Compound	Symmetry	Functional	Average Ta-site bond length (6 nearest neighbors) [Å]
TaSn3S5Se3	No. 6	rVV10	2.576
HfTaSi2O7	No. 5	r2SCAN meta-GGA	2.151
TaP4	C2/c	GGA-PBEsol	2.479
TaPt2Se4Te2	No. 12	rVV10	2.692
LiTaF6	C2/m	r2SCAN meta-GGA	1.905
SrTaP2O8	No. 12	r2SCAN meta-GGA	2.037
AlTaO4 (aluminum orthotantalate)	No. 13	r2SCAN meta-GGA	1.999